{"compound": "hydrogen interstitial (H_i) in a-In-Ga-Zn-O with In:Ga:Zn = 2:1:2", "system": "model 6 (161 atoms/cell)", "method": "r²SCAN + transition-state theory", "remark": "a learned potential made the glass; the activation energy is too high, to judge by measurements", "activation energy of the defect diffusion coefficient, charge +1, 100–400 °C [eV]": 1.16}
{"compound": "hydrogen interstitial (H_i) in a-In-Si-Zn-O with In:Si:Zn = 3:1:2", "system": "model 5 (145 atoms/cell)", "method": "r²SCAN + transition-state theory", "remark": "a learned potential made the glass; the activation energy is too high, to judge by measurements on In-Ga-Zn oxides", "activation energy of the defect diffusion coefficient, charge +1, 100–400 °C [eV]": 1.15, "log10 of the diffusion pre-exponential factor D_0 in cm²/s, charge state +1, 100 to 400 °C": -1.4}